formula & symmetry & case & functional & remark & substitution energy [eV] \\
\hline
Sn4Ge3Si5 & Pm & Pb substituting for Sn (next to 2 Si and 2 Sn), 1 in 8 & PET-OMat-S (machine-learned potential) & - & 0.61 \\
Ag3Sr5 & #69 & La-on-Sr substitution (4-fold site), 1 in 20 & mBEEF & doubtful: it includes the strain energy of another functional's geometry & 0.30 \\
GaSr4Si3 & #25 & Pb-on-Ga substitution, 1 in 4 & PBEsol & - & 0.09 \\
Magnéli phase Ti4O7 & - & vanadium-on-Ti substitution (site 4 of 4), 1 in 16 & PBEsol & doubtful & 1.58 \\
M'-YTaO4 & P2/c & Sr substituting for Y, 1 in 4 & r²SCAN+D3(BJ)-ATM & - & 4.89 \\
CsRbBr2F2 & I4mm & Ba substituting for Rb, 1 in 5 & r2SCAN & - & -3.09 \\
Rh2O3(II)-type Fe2O3 & Pbcn & Co substituting for Fe, 1 in 16 & HSE06 & doubtful: it includes the strain energy of another functional's geometry & 1.05 \\
4Hb-TaS2 & P63/mmc & Br substituting for S (site 1 of 2), 1 in 24 & r²SCAN+D3(BJ) & - & 0.29 \\
Rh3Ti5 & #229 & Co-on-Rh substitution, 1 in 12 & r2SCAN & - & 1.37 \\
InNa5O4 & #59 & F-on-O substitution (site 1 of 2), 1 in 16 & r2SCAN & - & -0.60 \\
body-centered cubic Mo & - & substitutional Si impurity, 1 in 32 & r2SCAN & doubtful & -0.57 \\
MgAl2O4 spinel & Fd-3m & Hg substituting for Al, 1 in 16 & TM & doubtful: it includes the strain energy of another functional's geometry & 9.38 \\
In2Pt3 & #194 & Ge-on-In substitution (site 1 of 3), 1 in 16 & optB88-vdW & doubtful: it includes the strain energy of another functional's geometry & 0.51 \\
YCu4Al2 & I4/mmm & Ni substituting for Cu, 1 in 16 & r2SCAN & - & -0.23 \\
Pd5YTe & #123 & Gd-on-Y substitution, 1 in 4 & SCAN+rVV10 & doubtful: it includes the strain energy of another functional's geometry & 0.28 \\
InZnPd4Sc2 & #166 & Mg-on-Sc substitution, 1 in 8 & r²SCAN+SOC & doubtful: it includes the strain energy of another functional's geometry & 0.77 \\